Calculations on an In atom (bonded to 6 O; 3.85 Å from the defect) at interstitial H (charge +1; as a hydroxyl; nearest metals Ga at 2.4 Å, In at 2.6 Å, In at 2.7 Å, Zn at 2.8 Å and In at 3.0 Å) in amorphous multicomponent oxide with In, Ga and Zn cations in a mole ratio of 3:1:1 with r2SCAN (remark: not checked against measurements; a learned potential made the glass; without the cell's charged background, about 0.2 eV higher per unit of positive charge; with the core hole its sign may differ) yield an initial-state In 1s binding-energy shift (relative to its element's mean in the defect-free film) of -0.15 eV and an initial-state In 1s binding-energy shift (relative to the same atom without the defect) of 0.08 eV.
With r2SCAN, we obtain for an In atom (neighbours O at 2.09, 2.13, 2.16 and 2.45 Å; H at 1.74 Å; nearest metal Zn at 3.29 Å; 1.74 Å from the defect) at interstitial H (charge -1; as H on metal; nearest metals In at 1.7 Å, Zn at 2.7 Å, Zn at 2.9 Å, Ga at 3.3 Å and Ga at 3.8 Å) in amorphous multicomponent oxide with In, Ga and Zn cations in a mole ratio of 2:3:1 (remark: not checked against measurements; a learned potential made the glass; usually not the lowest form at this charge; includes a lasting rearrangement of the glass; without the cell's charged background, about 0.2 eV higher per unit of positive charge; with the core hole its sign may differ) an initial-state In 1s binding-energy shift (relative to its element's mean in the defect-free film) of -0.09 eV and an initial-state In 1s binding-energy shift (relative to the same atom without the defect) of -0.26 eV.
With r2SCAN, we obtain for an In atom (bonded to 6 O; 2.99 Å from the defect) at an O vacancy holding one H (charge -1; as H on metal; the missing O was bonded to 4 In; nearest metals In at 1.7 Å, In at 2.4 Å, In at 2.4 Å, In at 2.8 Å and Zn at 3.4 Å) in amorphous In-Zn oxide (In:Zn = 5:1) (remark: not checked against measurements; a learned potential made the glass; metals trap two of the electrons, and in HSE06 such forms are almost never as stable as charge +1; without the cell's charged background, about 0.2 eV higher per unit of positive charge; with the core hole its sign may differ) an initial-state In 1s binding-energy shift (relative to its element's mean in the defect-free film) of 0.04 eV and an initial-state In 1s binding-energy shift (relative to the same atom without the defect) of -0.17 eV.